hybrid DFT (HSE06) run on rhombohedral VNbMoP3 in #146, -0.8% (0001) biaxial strain finished: lowest zone-centre optic mode frequency (negative when imaginary) = 213.8 cm-1
PET-OMAD-S (machine-learned potential) run on rhombohedral CdAlAsS in #160, keeping the CdGaAsS lattice finished: lowest zone-centre optic mode frequency (negative when imaginary) = 52.46 cm-1
GFN1-xTB (tight binding) run on tetragonal In5As4Sb in #119, uniaxial strain ∥ [001]: +2.4% finished: lowest zone-centre optic mode frequency (negative when imaginary) = -25.87 cm-1
hybrid DFT (HSE06) run on TiW2Co in Imm2 finished: lowest zone-centre optic mode frequency (negative when imaginary) = 146.4 cm-1
SevenNet-l3i5 (machine-learned potential) run on monoclinic In2PbBr2I2 in #12 finished: lowest zone-centre optic mode frequency (negative when imaginary) = 22.67 cm-1
DFT (r2SCAN) run on orthorhombic PbZn2Te3 in #44 finished: lowest zone-centre optic mode frequency (negative when imaginary) = 26.64 cm-1
DFT (r2SCAN) run on orthorhombic Cd4ZnTe5 in #44 finished: lowest zone-centre optic mode frequency (negative when imaginary) = 30.53 cm-1, average lattice thermal conductivity at 300 K = 4.318 W/mK, Tr(κ_L)/3 at 300 K with zero isotopic mass variance = 4.375 W/mK
DFT (LDA) run on tetragonal lead diselenide (PbSe2) in #140, at a pressure of 1 GPa finished: lowest zone-centre optic mode frequency (negative when imaginary) = -50.48 cm-1
DFT-PBEsol run on In5AlP6 in P3m1 finished: lowest zone-centre optic mode frequency (negative when imaginary) = 34.70 cm-1
DFT-PBEsol run on monoclinic CsKAuP in #11, at a pressure of 2 GPa finished: lowest zone-centre optic mode frequency (negative when imaginary) = 42.03 cm-1
hybrid DFT (HSE06) run on rhombohedral Ba2LaRuO6 in #148 (remark: not the ground state) finished: lowest zone-centre optic mode frequency (negative when imaginary) = 35.13 cm-1
r²SCAN+D3(BJ) run on PtNiSe4 in C2/m, on the lattice of PtNiS4 finished: lowest zone-centre optic mode frequency (negative when imaginary) = 93.58 cm-1